At the r2SCAN+rVV10 level, KHf3N4 [R-3m, No. 166] shows a formation energy per atom of -1.7 eV per atom.
According to DD-r2SCANH with spin-orbit coupling, MgBeSe2 [I-42d, No. 122] has a calculated energy gap of 4.2 eV.
At the PBEsol level, AlMo6S8 [P1] shows a formation energy per atom of -0.8 eV per atom.
According to the study of doping limits (r2SCAN, against HSE06's band edges), CdGe2O5 [P-1, No. 2] has a p-type doping limit relative to the valence band maximum of 1.32 eV and an n-type doping limit below the CBM of -0.62 eV.
At the r2SCAN level, Zr2Sn [Pnma, No. 62] shows a formation energy per atom of -0.5 eV per atom.
According to r2SCAN, a Ca2Hf3O8(1 0 0) slab [C2/m, No. 12] has an ionization energy of 4.5 eV.
At the r2SCAN level, CuAuGa [P-62m, No. 189] shows a G of 23 GPa and an E of 64 GPa.
At the r2SCAN level, KNb12C8Se8 [P3m1, No. 156] shows a cell volume per atom of 18 A^3/atom.
At the r2SCAN level, a Ba15CdPt8O24(0 0 1) slab [Pm, No. 6] shows a surface formation energy of 0.5 J/m2.
According to r2SCAN+rVV10, HgGaS2Cl [Pca2_1, No. 29] has a formation energy per atom of -0.7 eV per atom.
According to r2SCAN, Ti2CrTc3 [Cmmm, No. 65] has a volumetric mass density of 8.65 g/cm3, an energy above the convex hull of competing phases of 71 meV atom⁻¹, a cohesive energy of the solid of 5.62 eV per atom and a DOS at E_F of 0.59 per eV per atom.
According to HSEsol, Cs4Na2Li2Cu2Ga2Se5S3 [C2] has a calculated direct band gap of 2.68 eV, a volumetric mass density of 4.33 g/cm3 and an energy above the convex hull of competing phases of 16 meV atom⁻¹.